Computed values

Within VASP (r2SCAN), Ge-doped GaAs (1.5×10¹⁴ cm⁻³) under +0.6% strain is found to have a BE of 24.7 meV, a r.m.s. radius of 3.82 nm and a freezeout temperature of 44.0 K.
Within VASP (r2SCAN), InP with 1×10¹³ cm⁻³ Cd at +0.6% strain is found to have a BE of 42.1 meV, a r.m.s. radius of 2.42 nm and a freezeout temperature of 49.0 K.